DFT results

* Ti5Te6Se2 (C2/m): PBEsol density 6.243 g/cm³, mean distance to the nearest neighbour 2.623 Å, lattice constant a 12.46 Å, lattice constant b 7.608 Å, lattice constant c 8.898 Å, β of the conventional cell 132.8 °